First-principles data

At the HSE level, a complex of a magnesium substitutional on aluminum and a scandium substitutional on aluminum in w-aluminium nitride (charge 0, spin 1/2, about Cs symmetry, nucleus: Mg with 4 N at 1.99 to 2.21 Å, part of the defect, 2.21 Å from the atom with the most spin) (remark: the isotropic part lacks core polarization) shows a ²⁵Mg A-tensor eigenvalue closest to zero of 5.76 MHz, a magnesium-25 hyperfine interaction along the principal axis of second-strongest coupling of 11.1 MHz and a largest-magnitude principal value of the ²⁵Mg hyperfine tensor of 11.1 MHz.
According to HSE, a complex of an indium substitutional on gallium and a magnesium substitutional on gallium in hexagonal gallium mononitride (charge 0, spin 1/2, about C1 symmetry, nucleus: Mg with 4 N at 2.03 to 2.05 Å, part of the defect, 2.05 Å from the atom with the most spin) (remark: may not be the lowest state of this charge; the cell is far too small for this state; sensitive to the k-mesh; the isotropic part lacks core polarization) has a ²⁵Mg A-tensor eigenvalue closest to zero of 2.34 MHz, a magnesium-25 hyperfine interaction along the principal axis of second-strongest coupling of 2.98 MHz and a largest-magnitude principal value of the ²⁵Mg hyperfine tensor of 3.01 MHz.